1. OH-terminated disordered RuO₂ layer on Ru(0001) at 3.8 OH/nm², modelling native ruthenium oxide, reaction [C6H6N]* + Ru(tmm)(CO)3 → [C6H6N]Ru(tmm)(CO)2* + CO (Ru(tmm)(CO)3 = tricarbonyl(trimethylenemethane)ruthenium) at a full inhibitor layer of aniline (bound by aniline + OH* → C6H6N* + H2O; 3.8 per nm²), lateral cell area 1.57 nm², under 10 Pa of gas: transition-state theory on r2SCAN+rVV10 (remark: not checked against measurements; from a constrained structure, not a true saddle; one patch of a glass that a learned potential made; the final products' energy is unknown; with estimated vibrations) log₁₀ of the net reaction rate per surface site (s⁻¹) at 150 °C, side reactions ignored -36.4, log₁₀ of the net reaction rate per surface site (s⁻¹) at 250 °C, side reactions ignored -29.7, log₁₀ of the net reaction rate per surface site (s⁻¹) at 350 °C, side reactions ignored -25.1
2. the reaction cyclo[CH(CH2CH3)CH2CH2CH2CH2]* → cyclo[C(CH2CH3)CH2CH2CH2CH2]* + H* on Rh(211): harmonic transition-state theory on optB88-vdW//rev-vdW-DF2 (remark: the same calculation in rev-vdW-DF2 missed its lab check on barriers) base-10 logarithm of the forward reaction rate constant in s⁻¹ at 200 °C 6.5, base-10 logarithm of the forward reaction rate constant in s⁻¹ at 300 °C 7.5, base-10 logarithm of the forward reaction rate constant in s⁻¹ at 400 °C 8.2, log10 of the reverse reaction rate per site in s⁻¹ at unit coverages and 300 °C 5.9, log10 of the reaction probability per gas-surface collision at 300 °C -0.1
3. bare W(110), ordered monolayer of the sulfonic acid C12H26O3S (R-SO3H → RSO3* + ½ H2, R = dodecyl), 3.54 molecules per nm², 1 per cell: optB88-vdW on rev-vdW-DF2 geometries (remark: not checked against measurements) per-molecule reaction energy ΔEr (from the uncoated surface and gaseous reactant, ΔEr < 0 favorable) -3.76 eV
4. non-crystalline InGaZnO₄, O atom (neighbours Zn at 1.89 Å (which has 4 O), In at 2.22 Å (6 O), In at 2.23 Å (6 O), In at 2.27 Å (6 O)), sample 8, generated by quenching, no defect introduced, smeared by 1 eV, energy axis anchored to the peak position measured for ZnO: LAK with a full core hole on r2SCAN geometries (remark: such values missed their lab check; a learned potential made the glass) rising-edge energy at 0.25 Mb in the O K-edge absorption spectrum 531.94 eV, centre of gravity of the oxygen K-edge X-ray absorption spectrum over 528–548 eV 538.05 eV, energy of the 1st of 4 peaks in the oxygen K-edge X-ray absorption spectrum 534.0 eV, energy position of oxygen K-edge XANES peak 2 of 4 538.1 eV, O K-edge XAS peak energy E_peak (3rd of 4) 541.0 eV, 4th peak energy in O K-XANES (of 4 peaks) 545.7 eV
5. gaseous V(iPr)Cl3, name: trichloro(isopropyl)vanadium: ωB97M-V//ωB97X-D3(BJ) energy of the optimised, rearranged cation relative to the vertically ionised molecule -0.75 eV, negative-ion energy change on relaxing from the neutral's geometry -0.53 eV
6. CsCl-type ZnAu, monocrystalline with (111) top facet, current flow along [10-1], zero surface specularity: r2SCAN + a Boltzmann size-effect model (remark: not checked against measurements; its bulk resistivity comes from a calculation that missed its lab check; the phonons aren't converged; the lattice has imaginary phonons at 295 K in one or more functionals) resistivity of a 5 nm wide square wire at 295 K 28.9 uOhm cm, resistivity of a 10 nm wide square wire at 295 K 19.4 uOhm cm, resistivity of a 20 nm wide square wire at 295 K 14.7 uOhm cm
7. HfO₂ on SiO₂ (both amorphous), Si atom (bonded to 3 O at 1.63 to 1.68 Å and 1 Si at 2.58 Å; 1.4 Å from the defect's centre; 2.0 Å into the amorphous SiO2 from the interface) at an O vacancy (charge 0; 3.1 Å into the amorphous SiO2 from the interface) in a stack: HSE06 ΔSCF (remark: atoms' shifts narrowly missed their lab check; one small model of the interface; the frozen core made Si's shifts 12% too large in test molecules) ΔEB(Si 2p) referenced to the average line position inside the a-SiO₂ layer without the defect -0.35 eV
8. polar orthorhombic HfO₂ with Ti substituting for 12.5% of the cations, zero stress, one Hf₂₈Ti₄O₆₄ SQS supercell, coherent switching, oxygen moving across the cation planes, Pbcm pathway: HSE06 on r2SCAN+rVV10 geometries theoretical VBM–CBM gap (at the transition state) 4.65 eV